* Ti₄AlGeC₂ (P6̄m2), Sb substituting for Ge (SbGe), 1 in every 4 substituted: r2SCAN meta-GGA substitution energy E_sub 0.51 eV
* Nb₈V (I4/mmm): DFT (PBEsol) second-order elastic constant C33 268.7 GPa, second-order elastic constant C44 16.57 GPa, Voigt-Reuss-Hill Poisson ratio ν_VRH 0.422
* In2SnSe3 (P21/m): DFT (PBEsol) B0 23 GPa
* BaSrPdAl (R3m): PET-OMat-S (machine-learned potential) (remark: without LO-TO splitting) highest Γ-point phonon frequency 250 cm⁻¹
* (101) Zr₄NiP surface (P4/mcc), 6.1-Å-thick slab: HSE06 hybrid DFT DOS near EF (about ±0.2 eV) 0.731 states/eV per atom
* (001) Mg₂Y surface (I4₁/amd), 6.9-Å-thick slab: HSE06 hybrid DFT (remark: doubtful) work function φ 2.87 eV
* CrB-type NiB, Sb substituting for Ni (SbNi), 1 in every 12 substituted: r2SCAN+SOC DOS near EF (about ±0.4 eV) 0.432 states/eV per atom
* (112̄0) PbVAsO₆ surface (P312), 5.0-Å-thick slab: HSE06 hybrid DFT conduction band minimum below the vacuum level 4.62 eV
* In3Ga2AsSb4 (Cm), (010) surface, 6.7 Å film: r2SCAN meta-GGA conduction band minimum below the vacuum level 4.44 eV
* Cu₄Zn₅ (I4/mmm): BLYP calculated Eg 0.00 eV
* (010) Sr₂ScZrO₆ surface (P2₁/c), 8.7-Å-thick slab: DFT (PBEsol) surface energy per unit area 1.08 J m-2
* CaZnGa3 (I4mm), (100) surface, 6.2 Å film: HSEsol DOS near EF (about ±0.2 eV) 0.339 states/eV per atom
* ordered In₀.₃₇₅Ga₀.₆₂₅Se (P3m1), Pb substituting for Ga (PbGa) (site 4 of 5), 1 in every 15 substituted: optB86b-vdW (remark: doubtful) total magnetization of the cell 0.333 μ_B, largest atomic spin magnetic moment 0.043 μ_B
* Pb₆SnTe₇ (R3̄), Cl substituting for Te (ClTe) (next to 5 Pb and 1 Sn), 1 in every 14 substituted: SCAN calculated E_gap (HOMO-LUMO) 0.000 eV
* ordered Ag₃Ga₀.₅Al₀.₅ (P4/mmm), Mg substituting for Ag (MgAg) (next to 8 Ag and 4 Ga), 1 in every 24 substituted: HSE06 hybrid DFT (remark: doubtful) substitution energy E_sub -0.44 eV
* rock-salt TaC, Zr substituting for Ta (ZrTa), 1 in every 27 substituted: r2SCAN+SOC substitution energy E_sub -0.84 eV